Calculated properties

Task: estimate the DFT (r2SCAN) result for Cu₂LaP₂ in I4/mmm.
Answer: bulk modulus B0 103 GPa

Q: What does DFT (r2SCAN) give for NiBaC₂ in Amm2?
A: The elastic stiffness C11 is 157 GPa, the elastic stiffness C12 is 44.8 GPa, the elastic stiffness C13 is 53.5 GPa, the elastic stiffness C22 is 214 GPa, the elastic stiffness C23 is 60.9 GPa and the elastic stiffness C33 is 174 GPa.

Q: What does r2SCAN+U give for Mo₃NaO₈ in C2/m?
A: The formation energy is -2.03 eV/atom.

Q: What does r2SCAN+rVV10 give for CsHS₃ in P2₁?
A: The Bader volume averaged over Cs sites is 37.1 Å³, the Bader volume averaged over H sites is 4.7 Å³ and the Bader volume averaged over S sites is 30.1 Å³.

Q: What does DFT (r2SCAN) give for PdAg₂P₂O₇ in C2/c?
A: The shear modulus of elasticity is 11.5 GPa, the elastic modulus is 32.6 GPa, the Poisson ratio (ν) is 0.42, the crystallographic density Dx is 4.95 g/cm^3, the bulk modulus is 52.1 GPa and the universal anisotropy is 10.

Task: estimate the hybrid DFT (HSE06) result for FeCu₂OCl₂ in Cmc2₁.
Answer: maximum absolute local magnetic moment on Fe (atomic-sphere integration) 3.20 μ_B

Q: What does DFT (r2SCAN) give for V2Mn3Al3 in Immm?
A: The V 3d PDOS at EF (states/eV/V atom) is 0.41, the Mn 3d PDOS at EF (states/eV/Mn atom) is 0.52 and the Al 3p PDOS at EF (states/eV/Al atom) is 0.21.

Q: What does r2SCAN+U give for Mn₇O₁₂ in Im3̄?
A: The Mn–O nearest-neighbor distance is 1.91 angstrom.